Relaxed structures from a DFT study of AlCpCl adsorbed on Al/Cu-terminated θ-CuAl2(101)

They can include metastable forms and reference structures, such as a clean host or a free molecule. Learned potentials proposed many of the starting structures, and made any amorphous part.

A slab (Al49C5ClCu24H5), relaxed in rev-vdW-DF2 with the first 30 atoms held:
84
Lattice="12.0884 0 0 -3.0221 11.6434 0 0 0 25" pbc="T T F"
Al 3.979 2.763 6
Al 10.023 2.763 6
Al 0.957 6.644 6
Al 7.001 6.644 6
Al -2.065 10.525 6
Al 3.979 10.525 6
Cu 0 1.254 6.348
Cu 6.044 1.254 6.348
Cu 3.022 5.135 6.348
Cu 9.066 5.135 6.348
Cu 0 9.016 6.348
Cu 6.044 9.016 6.348
Al 0.957 3.626 6.696
Al 7.001 3.626 6.696
Al 3.979 7.507 6.696
Al 10.023 7.507 6.696
Al 0.957 11.388 6.696
Al 7.001 11.388 6.696
Al 2.065 1.235 7.896
Al 8.11 1.235 7.896
Al -0.957 5.116 7.896
Al 5.088 5.116 7.896
Al 2.065 8.997 7.896
Al 8.11 8.997 7.896
Cu 3.022 3.607 8.244
Cu 9.066 3.607 8.244
Cu 0 7.488 8.244
Cu 6.044 7.488 8.244
Cu 3.022 11.369 8.244
Cu 9.066 11.369 8.244
Al 5.073 2.09 8.592
Al 11.117 2.096 8.572
Al 2.043 5.962 8.586
Al 8.087 5.962 8.578
Al -0.987 9.841 8.587
Al 5.051 9.822 8.579
Al 10.042 7.436 9.729
Al 0.956 11.325 9.747
Al 6.989 11.347 9.677
Al 0.974 3.569 9.755
Al 7.018 3.583 9.752
Al 3.988 7.432 9.758
Cu 3.016 2.039 10.142
Cu 9.04 2.059 10.134
Cu -0.013 5.914 10.15
Cu 2.99 9.799 10.144
Cu 6.033 5.918 10.153
Cu 9.039 9.823 10.181
Al 0.987 0.494 10.498
Al 6.982 0.501 10.472
Al 4.002 4.363 10.504
Al 10.022 4.378 10.512
Al 0.974 8.233 10.507
Al 7.013 8.243 10.524
Al 11.116 1.997 11.581
Al -0.966 9.748 11.604
Al 5.035 9.729 11.577
Al 5.028 1.985 11.677
Al 2.025 5.86 11.651
Al 8.066 5.869 11.652
Cu 9.104 0.415 11.916
Cu 3.047 0.415 12.03
Cu 0.021 4.294 12.036
Cu 6.072 4.296 12.044
Cu 3.043 8.179 12.031
Cu 9.112 8.162 11.97
Al 1.683 2.52 12.333
Al 7.693 2.485 12.325
Al -1.359 6.376 12.345
Al 4.673 6.377 12.348
Al 1.677 10.283 12.351
Al 7.731 10.342 12.355
Al 8.448 0.267 14.101
H -2.234 11.294 14.214
H 8.432 9.005 14.602
C 8.853 11.225 14.643
C 8.069 10.021 14.763
Cl 3.565 11.406 15.063
C 11.154 0.634 15.192
H 11.467 1.675 15.232
C 6.869 10.346 15.43
C 9.902 0.121 15.677
H 6.104 9.644 15.758
H 9.27 0.615 16.421

A slab (Al49C5ClCu24H5), relaxed in rev-vdW-DF2 with the first 30 atoms held:
84
Lattice="12.0884 0 0 -3.0221 11.6434 0 0 0 25" pbc="T T F"
Al 3.979 2.763 6
Al 10.023 2.763 6
Al 0.957 6.644 6
Al 7.001 6.644 6
Al -2.065 10.525 6
Al 3.979 10.525 6
Cu 0 1.254 6.348
Cu 6.044 1.254 6.348
Cu 3.022 5.135 6.348
Cu 9.066 5.135 6.348
Cu 0 9.016 6.348
Cu 6.044 9.016 6.348
Al 0.957 3.626 6.696
Al 7.001 3.626 6.696
Al 3.979 7.507 6.696
Al 10.023 7.507 6.696
Al 0.957 11.388 6.696
Al 7.001 11.388 6.696
Al 2.065 1.235 7.896
Al 8.11 1.235 7.896
Al -0.957 5.116 7.896
Al 5.088 5.116 7.896
Al 2.065 8.997 7.896
Al 8.11 8.997 7.896
Cu 3.022 3.607 8.244
Cu 9.066 3.607 8.244
Cu 0 7.488 8.244
Cu 6.044 7.488 8.244
Cu 3.022 11.369 8.244
Cu 9.066 11.369 8.244
Al 5.074 2.081 8.602
Al 11.105 2.083 8.59
Al 2.048 5.961 8.588
Al 8.104 5.975 8.589
Al -0.979 9.832 8.591
Al 5.07 9.843 8.584
Al 7.007 3.598 9.722
Al 3.991 7.441 9.74
Al 0.949 11.329 9.74
Al 0.97 3.564 9.758
Al 10.041 7.45 9.769
Al 7.007 11.333 9.758
Cu 3.007 2.043 10.143
Cu -0.009 5.924 10.144
Cu 6.034 5.93 10.145
Cu 9.064 9.807 10.149
Cu 9.043 2.043 10.156
Cu 3.003 9.815 10.163
Al 0.987 0.479 10.51
Al 7.002 0.5 10.471
Al 3.983 4.379 10.502
Al 10.03 4.376 10.517
Al 7.047 8.24 10.497
Al 0.953 8.275 10.529
Al 11.111 1.995 11.602
Al 5.076 9.736 11.576
Al 5.026 1.994 11.675
Al 2.018 5.878 11.651
Al 8.072 5.876 11.655
Al -0.959 9.772 11.678
Cu 3.055 0.423 12.033
Cu 0.031 4.301 12.032
Cu 6.047 4.325 12.024
Cu 3.039 8.187 11.998
Cu 9.111 8.191 12.049
Cu 9.083 0.421 12.062
Al 7.698 2.564 12.247
Al -1.339 6.397 12.346
Al 4.674 6.406 12.34
Al 7.737 10.277 12.333
Al 1.677 2.511 12.353
Al 1.827 10.442 12.38
Al 8.004 0.72 14.203
Cl 3.181 11.001 14.547
H 10.501 3.409 14.676
C 9.846 2.7 15.181
H 11.107 0.866 15.278
H 7.956 3.869 15.421
C 10.164 1.368 15.488
C 8.507 2.941 15.561
C 9.019 0.748 16.076
C 7.975 1.754 16.128
H 7.007 1.642 16.611
H 5.962 11.415 16.557

A slab (Al49C5ClCu24H5), relaxed in rev-vdW-DF2 with the first 30 atoms held:
84
Lattice="12.0884 0 0 -3.0221 11.6434 0 0 0 25" pbc="T T F"
Al 3.979 2.763 6
Al 10.023 2.763 6
Al 0.957 6.644 6
Al 7.001 6.644 6
Al -2.065 10.525 6
Al 3.979 10.525 6
Cu 0 1.254 6.348
Cu 6.044 1.254 6.348
Cu 3.022 5.135 6.348
Cu 9.066 5.135 6.348
Cu 0 9.016 6.348
Cu 6.044 9.016 6.348
Al 0.957 3.626 6.696
Al 7.001 3.626 6.696
Al 3.979 7.507 6.696
Al 10.023 7.507 6.696
Al 0.957 11.388 6.696
Al 7.001 11.388 6.696
Al 2.065 1.235 7.896
Al 8.11 1.235 7.896
Al -0.957 5.116 7.896
Al 5.088 5.116 7.896
Al 2.065 8.997 7.896
Al 8.11 8.997 7.896
Cu 3.022 3.607 8.244
Cu 9.066 3.607 8.244
Cu 0 7.488 8.244
Cu 6.044 7.488 8.244
Cu 3.022 11.369 8.244
Cu 9.066 11.369 8.244
Al 5.072 2.09 8.592
Al 11.117 2.097 8.572
Al 2.042 5.961 8.586
Al 8.086 5.961 8.578
Al -0.989 9.84 8.587
Al 5.05 9.821 8.579
Al 10.042 7.434 9.725
Al 0.955 11.324 9.746
Al 6.989 11.348 9.674
Al 0.975 3.569 9.757
Al 7.017 3.583 9.752
Al 3.987 7.431 9.757
Cu 3.015 2.039 10.142
Cu 9.039 2.059 10.135
Cu -0.013 5.913 10.149
Cu 2.989 9.799 10.145
Cu 6.032 5.916 10.153
Cu 9.037 9.823 10.183
Al 0.986 0.493 10.498
Al 6.981 0.502 10.471
Al 4.001 4.362 10.504
Al 10.023 4.376 10.512
Al 0.972 8.233 10.506
Al 7.013 8.239 10.522
Al 11.114 1.996 11.582
Al -0.967 9.747 11.603
Al 5.032 9.726 11.575
Al 5.027 1.984 11.677
Al 2.023 5.859 11.651
Al 8.066 5.864 11.652
Cu 9.104 0.414 11.913
Cu 3.046 0.413 12.03
Cu 0.022 4.292 12.037
Cu 6.07 4.295 12.044
Cu 3.041 8.177 12.029
Cu 9.115 8.155 11.964
Al 1.68 2.514 12.336
Al 7.691 2.485 12.326
Al -1.359 6.372 12.346
Al 4.671 6.376 12.347
Al 1.676 10.282 12.351
Al 7.717 10.33 12.352
Al 8.415 0.256 14.086
H -2.255 11.278 14.243
H 8.433 8.963 14.555
C 8.052 9.97 14.725
C 8.827 11.187 14.655
Cl 3.525 11.38 15.034
C 11.108 0.57 15.223
H 11.41 1.613 15.299
C 6.838 10.265 15.382
C 9.852 0.03 15.67
H 6.073 9.546 15.672
H 9.207 0.493 16.424

A slab (Al49C5ClCu24H5), relaxed in rev-vdW-DF2 with the first 30 atoms held:
84
Lattice="12.0884 0 0 -3.0221 11.6434 0 0 0 25" pbc="T T F"
Al 3.979 2.763 6
Al 10.023 2.763 6
Al 0.957 6.644 6
Al 7.001 6.644 6
Al -2.065 10.525 6
Al 3.979 10.525 6
Cu 0 1.254 6.348
Cu 6.044 1.254 6.348
Cu 3.022 5.135 6.348
Cu 9.066 5.135 6.348
Cu 0 9.016 6.348
Cu 6.044 9.016 6.348
Al 0.957 3.626 6.696
Al 7.001 3.626 6.696
Al 3.979 7.507 6.696
Al 10.023 7.507 6.696
Al 0.957 11.388 6.696
Al 7.001 11.388 6.696
Al 2.065 1.235 7.896
Al 8.11 1.235 7.896
Al -0.957 5.116 7.896
Al 5.088 5.116 7.896
Al 2.065 8.997 7.896
Al 8.11 8.997 7.896
Cu 3.022 3.607 8.244
Cu 9.066 3.607 8.244
Cu 0 7.488 8.244
Cu 6.044 7.488 8.244
Cu 3.022 11.369 8.244
Cu 9.066 11.369 8.244
Al 5.082 2.094 8.589
Al 11.114 2.08 8.588
Al 2.048 5.962 8.584
Al 8.087 5.951 8.591
Al -0.97 9.843 8.602
Al 5.061 9.845 8.59
Al 0.968 3.56 9.74
Al 10.015 7.447 9.74
Al 0.964 11.361 9.723
Al 7.019 3.569 9.769
Al 3.985 7.452 9.758
Al 7.014 11.327 9.758
Cu 3.012 2.049 10.145
Cu 9.057 2.042 10.144
Cu 6.041 5.926 10.149
Cu 9.051 9.805 10.143
Cu -0.019 5.934 10.163
Cu 2.999 9.805 10.157
Al 0.961 0.498 10.502
Al 7.007 0.495 10.517
Al 4.024 4.359 10.497
Al 10.018 4.394 10.529
Al 7.031 8.242 10.511
Al 0.958 8.262 10.471
Al 2.053 5.855 11.577
Al 5.066 9.757 11.602
Al 5.05 1.995 11.655
Al 11.084 1.996 11.651
Al 8.107 5.891 11.678
Al -1.019 9.756 11.675
Cu 3.025 0.444 12.024
Cu 9.097 0.42 12.033
Cu 0.016 4.305 11.997
Cu 6.089 4.31 12.049
Cu 9.099 8.184 12.033
Cu 3.037 8.184 12.062
Al 1.652 10.325 12.248
Al 1.652 2.525 12.34
Al 7.728 2.517 12.345
Al 4.713 6.397 12.334
Al -1.196 6.559 12.381
Al 7.721 10.273 12.353
Al 1.958 8.486 14.206
Cl 0.161 7.113 14.545
H 4.382 11.225 14.671
C 3.754 10.495 15.18
H 5.068 8.699 15.251
H 1.834 11.607 15.449
C 4.113 9.171 15.475
C 2.413 10.695 15.577
C 2.993 8.515 16.071
C 1.922 9.491 16.143
H 2.991 7.534 16.544
H 0.963 9.347 16.636

A slab (Al49C5ClCu24H5), relaxed in rev-vdW-DF2 with the first 30 atoms held:
84
Lattice="12.0884 0 0 -3.0221 11.6434 0 0 0 25" pbc="T T F"
Al 3.979 2.763 6
Al 10.023 2.763 6
Al 0.957 6.644 6
Al 7.001 6.644 6
Al -2.065 10.525 6
Al 3.979 10.525 6
Cu 0 1.254 6.348
Cu 6.044 1.254 6.348
Cu 3.022 5.135 6.348
Cu 9.066 5.135 6.348
Cu 0 9.016 6.348
Cu 6.044 9.016 6.348
Al 0.957 3.626 6.696
Al 7.001 3.626 6.696
Al 3.979 7.507 6.696
Al 10.023 7.507 6.696
Al 0.957 11.388 6.696
Al 7.001 11.388 6.696
Al 2.065 1.235 7.896
Al 8.11 1.235 7.896
Al -0.957 5.116 7.896
Al 5.088 5.116 7.896
Al 2.065 8.997 7.896
Al 8.11 8.997 7.896
Cu 3.022 3.607 8.244
Cu 9.066 3.607 8.244
Cu 0 7.488 8.244
Cu 6.044 7.488 8.244
Cu 3.022 11.369 8.244
Cu 9.066 11.369 8.244
Al 5.069 2.087 8.586
Al 11.127 2.08 8.613
Al 2.044 5.969 8.581
Al 8.097 5.962 8.591
Al 5.08 9.846 8.582
Al -0.955 9.854 8.598
Al 0.978 3.59 9.749
Al 7.016 3.566 9.753
Al 3.992 7.44 9.755
Al 10.03 7.452 9.754
Al 7.012 11.326 9.754
Al 0.975 11.351 9.784
Cu 9.067 2.039 10.146
Cu -0.03 5.925 10.132
Cu 6.032 5.92 10.142
Cu 3.024 9.795 10.128
Cu 9.059 9.811 10.145
Cu 3.003 2.05 10.174
Al 0.978 0.502 10.543
Al 7.018 0.493 10.505
Al 3.982 4.371 10.513
Al 10.012 4.379 10.494
Al 0.972 8.224 10.468
Al 7.015 8.252 10.506
Al 5.075 2.019 11.614
Al 2.003 5.875 11.633
Al -0.998 9.739 11.62
Al 5.05 9.756 11.635
Al 11.113 2.005 11.675
Al 8.059 5.881 11.662
Cu 9.091 0.427 12.036
Cu -0.012 4.312 11.992
Cu 6.074 4.31 12.039
Cu 3.055 8.168 12.026
Cu 9.087 8.189 12.035
Cu 3.077 0.433 12.094
Al 7.746 2.542 12.331
Al -1.368 6.393 12.335
Al 4.676 6.377 12.344
Al 1.622 10.17 12.262
Al 7.714 10.284 12.336
Al 1.721 2.616 12.357
Al 3.827 1.086 14.248
Cl 2.57 3.245 14.437
H 3.618 11.409 14.6
C 5.779 0.068 15.195
H 1.541 9.846 15.313
H 6.178 2.254 15.539
C 1.669 10.896 15.567
C 5.525 1.393 15.663
C 3.743 0.058 16.264
C 4.283 1.375 16.368
H -0.225 11.366 16.683
H 3.814 2.222 16.859
